single Cu adatom at an Mn-substituted close-packed step of Cu(100), with every second edge atom replaced by Mn | transition-state theory on PBEsol (remark: the same calculation in r2SCAN+rVV10 missed its lab check on barriers; the added element's arrangement is assumed) | hop-over (roll-over) step-descent rate per path at 25 °C 0.045 s⁻¹ | hop-over (roll-over) step-descent rate per path at 100 °C 29 s⁻¹ | hop-over (roll-over) step-descent rate per path at 250 °C 46000 s⁻¹ | hop-over (roll-over) step-descent rate per path at 400 °C 2.7e+06 s⁻¹
a single Ru adatom at an A step (with a square microfacet) of Ir(111) | transition-state theory on RPBE with r²SCAN+rVV10's prefactor (remark: the same calculation in r2SCAN+rVV10 missed its lab check on barriers; functionals disagree on its spin) | hop-over (roll-over) step-descent rate per path at 25 °C 1400 s⁻¹ | hop-over (roll-over) step-descent rate per path at 100 °C 100000 s⁻¹ | hop-over (roll-over) step-descent rate per path at 250 °C 1.3e+07 s⁻¹ | hop-over (roll-over) step-descent rate per path at 400 °C 2e+08 s⁻¹
one Mo adatom at the A step of Ru(0001), the step with a square microfacet | transition-state theory on r²SCAN+rVV10 with PBEsol's prefactor (remark: this method missed its lab check on barriers; the slab's magnetism may be an artefact) | hop-over (roll-over) step-descent rate per path at 25 °C 9.5e-06 s⁻¹ | hop-over (roll-over) step-descent rate per path at 100 °C 0.030 s⁻¹ | hop-over (roll-over) step-descent rate per path at 250 °C 300 s⁻¹ | hop-over (roll-over) step-descent rate per path at 400 °C 48000 s⁻¹
isolated Cu adatom at the B-type step (triangular microfacet) on Rh(111) | transition-state theory on RPBE with PBEsol's prefactor (remark: the same calculation in r2SCAN+rVV10 missed its lab check on barriers) | hop-over (roll-over) step-descent rate per path at 25 °C 94000 s⁻¹ | hop-over (roll-over) step-descent rate per path at 100 °C 2.8e+06 s⁻¹ | hop-over (roll-over) step-descent rate per path at 250 °C 1.3e+08 s⁻¹ | hop-over (roll-over) step-descent rate per path at 400 °C 1.1e+09 s⁻¹